| crystal | space group | functional | remark | bulk modulus [GPa] |
|---|---|---|---|---|
| Ca₂SnSe₂S₂ | #55 | PBEsol | - | 53 |
| GaAl₄N₂As₃ | #160 | PET-OMat-S (machine-learned potential) | - | 85 |
| Cs2AgCl7 | I4/mmm | PBEsol | - | 15 |
| Ba₆SSe₃Te₂ | #12 | PET-OMAD-S+D3(BJ) (machine-learned potential) | - | 40 |
| CaCdF₄ | #123 | PBEsol | - | 98 |
| ZnHfN2 | I-42d | PBEsol | - | 154 |
| TaRuIrAl | #47 | PBEsol | - | 260 |
| CrFe₄Pt | #216 | HSE06 | - | 147 |
| Al₅P₃Se₃ | #25 | PET-MAD-S 1.6 (machine-learned potential) | - | 57 |
| In₃GaS₆ | #146 | MACE-MPA-0 (machine-learned potential) | - | 77 |
| KCO3 | R-3c | HISS | - | 17 |
| HfZrAu₈ | #83 | PET-OMat-S (machine-learned potential) | - | 145 |
| NbCu | Pmmn | PET-MAD-S 1.6 (machine-learned potential) | doubtful: it relaxed to a cell whose proportions differ from the given one's by over 8% | 155 |
| Ru₇Cu | #225 | PBEsol | - | 315 |
| NaAlNH | #186 | CAM-B3LYP | - | 92 |
| Ru₄NiPd₃P₄ | #215 | HSE06 | - | 242 |
| Hf₅Co | #123 | HISS | - | 123 |
| TiVGe₂Si₂ | #22 | PET-MAD-S 1.6 (machine-learned potential) | - | 138 |
| HfTiNS | P63mc | MACE-MPA-0 (machine-learned potential) | - | 145 |
| In₄BAs₂PSb₂ | #8 | PBEsol | - | 59 |
| CoAu2AgIn | P3m1 | PBEsol | - | 120 |
| half-Heusler TiRhBi | - | LDA | - | 149 |
| NiPdIn₂ | #123 | PET-OMAD-S (machine-learned potential) | - | 129 |
| CdHg₂S₃ | #36 | Stillinger-Weber (force field) | - | 66 |